Crystal, Symmetry, System, Theory, Result
BaY2S3, P-3m1, "Ta substituting for Y, 1 in 8", BEEF-vdW, density of states within about 0.4 eV of the Fermi level 0.405 states/eV per atom
AuAg2Sn, #119, "(100) surface plane, film thickness 6.5 Å", PBEsol, surface energy 0.9 J/m²